Formula & Space group & Functional & Result \\
\hline
monoclinic AgLi$_{2}$Na$_{5}$O$_{4}$ & C2/m & PBE & mean Ag–neighbor distance (2 nearest neighbors) 2.032 Å; mean Na–neighbor distance (2 nearest neighbors) 2.242 Å \\
monoclinic Ag$_{3}$As$_{4}$AuO$_{12}$ & C2 & PBE & mean Ag–neighbor distance (2 nearest neighbors) 2.209 Å; mean Au–neighbor distance (2 nearest neighbors) 2.034 Å \\
K4AgAuAs2 & C2/m & PBEsol & mean Ag–neighbor distance (2 nearest neighbors) 2.520 Å; mean Au–neighbor distance (2 nearest neighbors) 2.498 Å \\